Simulation summary

Q: What does rev-vdW-DF2//r²SCAN+rVV10 give for the reaction CH3(g) + H* → CH4(g) (abstraction by a radical) at a surface C atom on H-covered 4H-SiC(000-1) (0.98 nm² cell) (remark: not checked against measurements)?
A: The adsorption energy before reaction (negative if bound) is -0.12 eV, the reaction energy (from the separated reactants to the separated products) is -0.37 eV, the reaction energy (from the separated reactants to the adsorbed products, before desorption) is -0.51 eV and the desorption energy of the gaseous product is 0.14 eV.

Task: estimate the rev-vdW-DF2 result for the reaction AlH3(N(CH3)3)* → AlH2(N(CH3)3)* + H* on Al-terminated RuAl(100) precovered with 14.9 Al per nm² (1.07 nm² cell) (remark: this method missed its lab check on clean surfaces' barriers; a bond is so stretched that an adsorbate may be little more than its pieces; an adsorbed state may be short-lived; the layer is metastable).
Answer: activation barrier from the adsorbed reactant 0.11 eV